crystal  space group  theory  remark  result  measured
CrMoP2  #194  DFT-r2SCAN  -  density 6.07 g/cm³; energy above competing phases 14 meV/atom; cohesive energy 4.60 eV/atom; states at Fermi level 0.31 per eV per atom  -
bismuth iron garnet (Bi3Fe5O12)  -  r²SCAN+U  -  largest atomic moment 3.97 μB; magnetisation 0.23 T; lead of parallel spins over the best other order -209 meV per magnetic atom  Bi3Fe5O12 (garnet, Ia-3d): saturation magnetisation = 0.12 T (reactive ion beam sputtered film on Gd3ScGa5O12)
Bi2Na2OTi2  #139  DFT-r2SCAN  -  density 6.40 g/cm³; energy above competing phases -15 meV/atom; cohesive energy 3.81 eV/atom; states at Fermi level 0.25 per eV per atom  -
KLuCr2O8  I-4  DFT-r2SCAN  -  net magnetic moment 0.0 μB per atom  -
Cs2NaHoI6  I4/m  DFT-HSE06  4f levels left out  computed band gap 4.5 eV  -
NiPt2V  #139  DFT-r2SCAN  -  volume 13 Å³ per atom  -
AgAu2Cl6Lu  #2  DFT-r2SCAN  -  formation energy -1.2 eV per atom  -
Ni3Bi2S2  Pmmn  DFT-r2SCAN  -  net magnetic moment 0.0 μB per atom  -